Simulation summary

At the r²SCAN level, the (001) surface of scheelite europium(III) vanadate (5.7 Å slab) shows a maximum atom-resolved spin moment of 6.038 Bohr magnetons. At the GGA-PBEsol level, a (110)-oriented slab of IrRuSc2 (thickness ≈ 9 Å, Ag substituted for the outermost Ir) shows a near-Fermi-level density of states (DOS, window half-width ≈ 0.2 eV) of 0.597 states/eV per atom.